First-principles data

r2SCAN ΔSCF gives a vacancy of Hf next to a vacancy of O in HfSiO4 (space group I41/amd) (charge 0, atom: Hf with 7 O at 1.97 to 2.22 Å, 3.7 Å from the defect) (remark: such values missed their lab check, which had only other elements; the frozen core may make Hf's shifts 10 to 20% too large) a core-level Hf 4f binding-energy shift (relative to the perfect crystal) of -0.34 eV, an initial-state part of the Hf 4f shift (relative to the perfect crystal) of -0.40 eV and a final-state (screening) part of the Hf 4f shift (relative to the perfect crystal) of 0.06 eV.
r2SCAN ΔSCF on HSE06 geometries gives a Hf atom (bonded to 6 O at 1.86 to 2.57 Å; 2.5 Å from the defect's centre; 2.2 Å into the amorphous HfO2 from the SiO2/HfO2 interface nearest the channel's lower face) at interstitial H (charge +1; 1.2 Å into the amorphous HfO2 from the SiO2/HfO2 interface nearest the channel's lower face) in a stack of HfO$_{2}$/SiO$_{2}$ gate stack on Si(110) (remark: atoms' shifts narrowly missed their lab check; one small model of the interface; a final state kept from drawing electrons into an empty level; the frozen core made Hf's shifts 21% too large in test molecules) a core-level Hf 4f binding-energy shift (relative to the mean line inside the amorphous HfO2 without the defect) of 0.15 eV.
PBEsol ΔSCF on r2SCAN geometries predicts that a complex of a copper interstitial and a nitrogen substitutional on oxygen (Cu$_{\mathrm{i}}$–N$_{\mathrm{O}}$) in monoclinic hafnium oxide (space group P2$_{1}$/c, #14) (charge 0, on the O site with 4 Hf at 2.14 to 2.25 Å, atom: Hf with 6 O at 2.08 to 2.33 Å, 1 N at 2.17 Å and 1 Cu at 2.56 Å, 2.2 Å from the defect) (remark: such values missed their lab check, which had only other elements; the frozen core may make Hf's shifts 10 to 20% too large) has a core-level Hf 4f binding-energy shift (relative to the perfect crystal) of -0.49 eV.